| Compound | Space group | Case | Theory | Remark | Electron effective mass m* [mₑ] |
|---|---|---|---|---|---|
| Pb4SSe2Te | Cm | - | WC | - | 0.15 |
| KNaTa2O6 | R3 | - | GGA-PBE | - | 2.93 |
| In3AlGa2N6 | P31m | - | GGA-PBEsol | - | 0.09 |
| Na2CuAgCo4O8 | P-1 | - | r2SCAN meta-GGA | doubtful | 0.99 |
| Zr4Se3S5 | P1 | - | r2SCAN+D3(BJ) | - | 0.75 |
| LaSi2NbO8 | I-4m2 | - | GGA-PBEsol | doubtful | 3.53 |
| molybdomenite (lead selenite) | - | ultrathin sheet, 3 layers | PBE+rVV10L | - | 0.47 |
| Cd2Mg6Hg2S8TeSe | Pm | - | GGA-PBEsol | - | 0.16 |
| Sn2Pt2Se7S | - | sheet | GGA-PBEsol | doubtful | 0.76 |
| monoclinic indium monoselenide | - | ultrathin sheet, 3 layers | DFT-LDA | - | 0.29 |
| Mg2Zn2SeTe3 | Pmm2 | - | WC | - | 0.13 |
| Y3C2I | P-3m1 | - | GGA-PBE | - | 0.32 |
| WSSe | R3m | ultrathin sheet, 1 layer | GGA-PBEsol | doubtful | 0.66 |
| Sc2AlGa3As6 | P31m | - | GGA-PBEsol | - | 0.08 |
| GeCN2O | Cc | - | GGA-PBE | - | 0.81 |
| Hf3SiO8 | Immm | - | LAK | - | 0.90 |